Computed values

* amorphous InGaZnO₄ with a low mass density of 5.53 g cm⁻³, Zn atom (bonded to 4 O at 1.96 to 2.06 Å), quenched sample no. 4, free of defects: r2SCAN meta-GGA (remark: such values missed their lab check; a learned potential made the glass) quadrupole coupling C_Q of ⁶⁷Zn 29.3 MHz, field-gradient asymmetry η 0.46